Simulation summary

- amorphous SiO₂ with 4.1 OH/nm², reaction BuPO3H2 → O2P(OH)Bu* + H* (by O-H scission, opening one of the surface's Si-O bonds; BuPO3H2 = butylphosphonic acid), cell footprint 1.45 nm², gas pressure set to 10 Pa: transition-state theory on r²SCAN+rVV10 (remark: this method missed its lab check on sticking probabilities; an unconfirmed saddle; one patch of a glass that a learned potential made; the product can fall back, so it assumes a further step that takes 1 s; the slab has a lower form; with estimated vibrations) log10 of the net turnover frequency in s⁻¹ at 150 °C, neglecting competing reactions -2.5, log10 of the net turnover frequency in s⁻¹ at 250 °C, neglecting competing reactions -3.7, log10 of the net turnover frequency in s⁻¹ at 350 °C, neglecting competing reactions -5.8, log10 of the net turnover frequency in s⁻¹ at 450 °C, neglecting competing reactions -7.4
- clean ruthenium (0001) surface, reaction [C2H5O]* + HfI4 → I* + [C2H5O]HfI3 at a full inhibitor layer of ethanol (bound by EtOH → C2H5O* + ½ H2; 5.7 per nm²), cell footprint 1.57 nm², gas pressure set to 10 Pa: transition-state theory on optB88-vdW//r²SCAN+rVV10 (remark: not checked against measurements; a lower path may exist; from a constrained structure, not a true saddle; the separated products may be too high; the top may be a constrained point on the way into the layer; with estimated vibrations) log10 of the net turnover frequency in s⁻¹ at 150 °C, neglecting competing reactions -7.5, log10 of the net turnover frequency in s⁻¹ at 250 °C, neglecting competing reactions -6.3, log10 of the net turnover frequency in s⁻¹ at 350 °C, neglecting competing reactions -5.4
- (0001) surface of β-Si₃N₄ with 6.0 OH and 6.0 NH groups per square nanometre, reaction [C4H12NSi]* + Ru(tmm)(CO)3 → [C4H12NSi]Ru(tmm)(CO)2* + CO (Ru(tmm)(CO)3 = tricarbonyl(trimethylenemethane)ruthenium) at a full inhibitor layer of bis(dimethylamino)dimethylsilane (bound by SiMe2(NMe2)2 + H* → SiC4H12N* + C2H7N; 2.0 per nm²), cell footprint 1.50 nm², gas pressure set to 10 Pa: transition-state theory on ωB97M-V//r²SCAN+rVV10 (remark: not checked against measurements; an unconfirmed saddle; the slab has a lower form; with estimated vibrations) log10 of the net turnover frequency in s⁻¹ at 150 °C, neglecting competing reactions -18.0, log10 of the net turnover frequency in s⁻¹ at 250 °C, neglecting competing reactions -14.7, log10 of the net turnover frequency in s⁻¹ at 350 °C, neglecting competing reactions -12.4
- amorphous Al₂O₃ with 7.2 OH/nm², reaction C8H17S* → C8H16 + SH* at a full inhibitor layer of 1-octanethiol (bound by OctSH + OH* → C8H17S* + H2O; 4.5 per nm²), 1.11 nm² of surface per supercell: transition-state theory on r²SCAN+rVV10 (remark: this method missed its lab check on layers' densities and losses; one patch of a glass that a learned potential made; the loss may only thin the layer; the slab has a lower form; with estimated vibrations) log10 of the net turnover frequency in s⁻¹ at 150 °C, neglecting competing reactions -11.9, log10 of the net turnover frequency in s⁻¹ at 250 °C, neglecting competing reactions -7.1, log10 of the net turnover frequency in s⁻¹ at 350 °C, neglecting competing reactions -3.7, log10 of the net turnover frequency in s⁻¹ at 450 °C, neglecting competing reactions -1.3
- amorphous HfO2 with 6.7 OH per nm², reaction C5H13O3Si* + H2O → C5H14O3Si + OH* at a full inhibitor layer of trimethoxy(propyl)silane (bound by Si(nPr)(OMe)3 + H* → SiC5H13O2* + CH4O; 2.5 per nm²), 1.19 nm² cell, gas at 10 Pa: transition-state theory on HSE06-D3(BJ)//r²SCAN+rVV10 (remark: r2SCAN+rVV10 missed its lab check on layers' densities and losses; one patch of a glass that a learned potential made; the loss may only thin the layer) log10 of the net turnover frequency in s⁻¹ at 150 °C, neglecting competing reactions -2.9, log10 of the net turnover frequency in s⁻¹ at 250 °C, neglecting competing reactions -2.3, log10 of the net turnover frequency in s⁻¹ at 350 °C, neglecting competing reactions -1.9, log10 of the net turnover frequency in s⁻¹ at 450 °C, neglecting competing reactions -1.5